Calculated properties

## ZrHf$_{3}$C$_{4}$ in Pm$\bar{3}$m
DFT (PBE) results
remark: doubtful: it includes the strain energy of another functional's geometry
energy of mixing from HfC and ZrC in the Fm-3m structure: 1.969 meV/atom